DFT results

compound & symmetry & system & functional & remark & result \\
\hline
hexagonal Hf3Ti3Ge2Si & P-62m, no. 189 & - & optB88-vdW & doubtful: it includes the strain energy of another functional's geometry & formation enthalpy -0.7 eV per atom \\
orthorhombic LiCNS & Pnma, no. 62 & (010) face, 3.6 Å film & vdW-DF3-opt2 & - & conduction band minimum below the vacuum level 2.1 eV \\
W2ReO9 & Cmmm & - & optB88-vdW & - & density of states within about 0.4 eV of the Fermi energy 0.155 states/eV per atom \\
trigonal Ti4CP2N & P-3m1, no. 164 & (11-20) face, 6.3 Å film & hybrid DFT (HSE06) & - & vacuum work function 4.1 eV \\
hexagonal CaLaPt4In2 & P-6m2, no. 187 & Ag dopant on a Pt site (Ag_Pt) (next to 3 Ca, 3 In, 1 La and 4 Pt), 1 in 16 & r²SCAN+rVV10 & - & density of states within about 0.4 eV of the Fermi energy 0.426 states/eV per atom \\
orthorhombic K2PdSe2 & Immm, no. 71 & neutral Se-on-Pd antisite defect (Se_Pd), 35-atom cell, from the pure elements & SCAN+rVV10 & doubtful: it includes the strain energy of another functional's geometry & ΔEf 0.6 eV \\
triclinic HgZn3SSe3 & P1, no. 1 & neutral Se interstitial (Se_i), 32-atom cell & hybrid DFT (HSE06) & - & largest atomic shift in the host crystal 1.135 angstrom \\
Pt5Sn & Cmmm & - & DFT (PBEsol) & - & V/N 16 A^3/atom \\
monoclinic PbSnS2 & P21/c, no. 14 & two-dimensional crystal, 2 layers & rVV10 & - & conduction band minimum below the vacuum level 3.3 eV \\
rhombohedral Ca4Sn3GeN8 & R-3m, no. 166 & neutral He interstitial (He_i), 32-atom cell, from the pure elements & DFT (r2SCAN) & - & ΔEf 2.1 eV \\
tetragonal CoNi4 & I4/m, no. 87 & - & hybrid DFT (HSE06) & - & magnetization M 1.1 μ_B/atom \\
rhombohedral Ta2Cr2O11 & R-3m, no. 166 & two-dimensional crystal, 2 layers & r²SCAN+D3(BJ) & doubtful & orientationally averaged effective hole mass (harmonic average) 1.472 m_e \\